Simulation summary

With DFT (r2SCAN), we obtain for calcite-type ScBO3 [R-3c] (substrate: sapphire(0001)) a misfit strain for the best simple match to sapphire(0001) of 0.10 %, a lattice-mismatch strain for the best symmetry-conserving match to an α-Al2O3(0001) substrate of 0.10 %, an in-plane strain ε at the optimal simple symmetry-retaining epitaxial match with sapphire(0001) of 0.10 % and a MCIA on α-Al₂O₃(0001) (mismatch ≤ 2%) of 20 Å².